According to r²SCAN, MoB2O6 [Cm] has a shear modulus of 22 GPa and a Young's modulus of 58 GPa.
At the r²SCAN+U level, triclinic BaMnTaO₅ [P-1] shows a volume of 13 Å³/atom.
According to r²SCAN, trigonal SrAg₂Bi₄ [P-3m1] has a volume of 33 Å³/atom.
At the r²SCAN+U level, orthorhombic CaCu₂MnTc₄O₁₂ [Immm] shows a magnetic moment of 0.0 μB/atom.
According to r²SCAN, monoclinic GaZr₃N₅ [P2₁/c] has a volume of 13 Å³/atom.
According to r²SCAN, PtGe2 [Fm-3m] (no spin) has a formation energy of -0.3 eV/atom.
According to diffusion Monte Carlo on cohesion (with LDA's fixed nodes), trigonal BaSb₂O₆ [P-31m] has a cohesive energy by diffusion Monte Carlo of 4.80 eV per atom.
According to r²SCAN, triclinic ZnMnN₂ [P1] has a bulk modulus of 165 GPa.
According to r²SCANh, monoclinic MgBe₂H₆ [C2/c] has a magnetic moment of 0.0 μB/atom.
At the r²SCAN level, orthorhombic LiGaAl₂As₂Se₂ [Pmc2₁] shows a volume of 23 Å³/atom.
At the r²SCAN level, cubic Mn₂₂IrB₆ [Fm-3m] shows a volume of 11 Å³/atom.
At the r²SCAN level, hexagonal V₉Os₃Ir₂B₂₂ [P-6m2] shows a magnetic moment of 0.0 μB/atom.